Calculated properties

Formula  Symmetry  Functional  Remark  Total magnetic moment per atom [μB per atom]
tetragonal AgZnVO₄  I4̄  r2SCAN meta-GGA  -  0.00
cubic CaTe₃  Im3̄m  r2SCAN+rVV10  -  0.00
hexagonal Cs₂Tc₃Ge₃  P6̄m2  r2SCAN+rVV10  the magnetic order is undecided  0.00
NaTaO3  R-3c  r2SCAN+rVV10  -  0.00
monoclinic Y₂C₂S  C2/m  r2SCAN+rVV10  -  0.00
cubic LiLu₂Ir  Fm3̄m  r2SCAN meta-GGA  -  0.00
rhombohedral PbInBr₃  R3c  r2SCAN meta-GGA  -  0.00
trigonal CaAl₂Si₂  P3̄m1  r2SCAN meta-GGA  -  0.00
Ag2SO4  Ccce  r2SCAN+D4  -  0.00
NbSnSb  Fmmm  r2SCAN+rVV10  -  0.00
NaCd2SbTe  P3m1  r2SCAN meta-GGA  -  0.00
tetragonal Pt₄SiH₂  P4/mmm  DFT (PBEsol)  -  0.00
ZrTaB2N  R3m  r2SCAN meta-GGA  -  0.00
cubic Na₃SBr  Pm3̄m  r2SCAN meta-GGA  -  0.00
TaRu2B2  P31  r2SCAN meta-GGA  -  0.00
tetragonal La₃YSb₂  P4̄m2  r2SCAN meta-GGA  the magnetic order is undecided  0.04
orthorhombic RbNaTa₂O₆  Amm2  r2SCAN meta-GGA  -  0.00
orthorhombic BaSr₄CaO₆  Pmmm  HSE06 hybrid DFT  -  0.00
monoclinic La₂BrF₇  Cm  r2SCAN+rVV10  -  0.00
Ni7FeO8  Fm-3m  r2SCAN+U  -  0.12
LiScSe2  P4/mmm  r2SCAN meta-GGA  -  0.00
rhombohedral NaCo(CO₃)₂  R3̄  DFT (PBEsol)  -  0.00
trigonal ZrNbGaC  P3̄m1  DFT (PBE)  -  0.00
α-NaVO₂  -  r2SCAN+U  the magnetic order is undecided  0.00